According to r²SCAN+rVV10, a shorted capacitor of wurtzite Al0.67Sc0.33N (0001) between Al(111) electrodes (8 cation planes thick, ordered alloy with zigzag chains of the rarer cation, fcc Al strained to fit the film, abrupt single-domain model, with 1/3 O added for each outermost cation at its top interface, polarized toward the top interface) (remark: not checked against measurements) has a mean out-of-plane polar cation–anion off-centring in the bulk material of 0.50 Å.